crystal; space group; system; method; remark; result
La2MgPt2Zn3; Cm; (001) face, outermost layer half a layer of Zn, subsurface LaPt and, on the other side, outermost layer half a layer of Zn, subsurface Mg; r²SCAN; -; "average surface energy 1.09 J/m2; average isotropic surface stress (positive = tensile) 0.7 N/m"
LuGG garnet; -; hydrogen interstitial; r2SCAN with HSE06 band edges; -; "transition level ε(-/+) measured from the VBM 4.30 eV; transition level ε(-/+) measured down from the CBM 0.90 eV"
LaPtGa2Ge; I4mm; (112) surface, ending in Pt over LaGa2; r²SCAN; -; work function 3.97 eV
La4Bi2S9; Pnma; La vacancy, site 4c at 0.32 0.25 0.27, in the growth that favours it most; r2SCAN+rVV10 with HSE06 band edges; further charges may be stable; formation energy with the Fermi level at midgap 2.13 eV
GdGa6; P4/nbm; neutral Gd vacancy, Gd-rich; r²SCAN; -; "energy of formation with atoms fixed at their unrelaxed positions 3.52 eV; change in net magnetic moment 7.1 μB"
Sr2Hf3O8; C2/m; hafnium vacancy, Wyckoff position 4h (0, 0.26, 0.5); r2SCAN with HSE06 band edges; further charges may be stable; "transition level ε(-/0) measured from the VBM 1.51 eV; transition level ε(-/0) measured down from the CBM 4.44 eV; transition level ε(2-/-) measured from the VBM 2.12 eV; transition level ε(2-/-) measured down from the CBM 3.84 eV; transition level ε(4-/2-) measured from the VBM 2.39 eV; transition level ε(4-/2-) measured down from the CBM 3.56 eV"
perovskite strontium tin oxide; Pnma; self-trapped hole; r²SCAN; -; "polaron binding energy 0.37 eV; level energy relative to the VBM (E − E_VBM) 1.33 eV; structural distortion energy ΔE_dist 0.96 eV; barrier height for site-to-site hopping 0.14 eV"
Zn3P2S8; P-4n2; (100) face, outermost layer half a layer of P2S4, subsurface 2 S, from the bulk band edges; HSE; -; ionisation energy 6.92 eV
SnB2O3F2; P31m; fluorine vacancy; HSE; further charges may be stable; "transition level ε(-/+) measured from the VBM 4.14 eV; transition level ε(-/+) measured down from the CBM 1.66 eV"
Ba4GeSiS8; Pmc21; (010) face, outermost layer Ba, subsurface 2 S; r2SCAN+rVV10; -; surface relaxation Δz of the outer Ba atoms (relative to the slab center, outward positive) -0.19 Å
Sc5IrIn4; P4/mmm; (001) face, outermost layer Sc, subsurface Ir and, on the other side, outermost layer In, subsurface Sc, In, Sc, In and Sc; r²SCAN; -; "average surface energy 1.37 J/m2; average isotropic surface stress (positive = tensile) -0.3 N/m"
Co0.5Ni0.5Si; P213; random alloy; r²SCAN; -; volume per atom 10.8 Å³/atom